Simulation summary

HSE06 gives CaRbCsBrI3 (space group Imm2, #44) a computed smallest direct gap of 4.903 eV.

PBEsol+D3(BJ) gives SiS (space group Cmc21, #36) a computed smallest direct gap of 0.997 eV.

DSH gives MgLu2SiO6 (space group I4/m) a computed smallest direct gap of 7.094 eV.

HSE06@PBE predicts that rock-salt SrO (space group Fm-3m) has a computed smallest direct gap of 5.092 eV. As measured, SrO (Fm-3m) has a smallest direct gap of 5.79 eV (NaCl structure, 2 K, at X).